Computed values

| Crystal | Case | Theory | Remark | Result |
|---|---|---|---|---|
| sigma-5 (310)[001] symmetric tilt grain boundary in fcc Ir with In impurity | one solute atom per 0.94 nm² | DFT-r2SCAN | not checked against measurements | E(solute at its most stable site on either fracture surface) − E(solute on a substitutional site in bulk Ir) -2.69 eV |
| Mn at the coincidence interface of Ir(111) with N-terminated TiN(111) | one solute atom per 1.02 nm², matched at 16:13 surface cells, rotated by 13.9°, TiN strained by 0.8% and 0.8% | DFT-r2SCAN | not checked against measurements; an idealized interface, with no sites tried inside the TiN | surface segregation energy E_seg^surf relative to substitution in bulk Ir, solute on the Ir fracture surface (negative if bound) -1.67 eV |
| Mn at the coincidence interface of Ir(111) with bcc Ta(110) | one solute atom per 0.77 nm², matched at 6:5 surface cells, rotated by 19.5°, Ta strained by 0.8% and -1.3% | DFT-r2SCAN | not checked against measurements; an idealized interface, with no sites tried inside the Ta; the conductor would break within itself first | surface segregation energy E_seg^surf relative to substitution in bulk Ir, solute on the Ir fracture surface (negative if bound) -0.30 eV |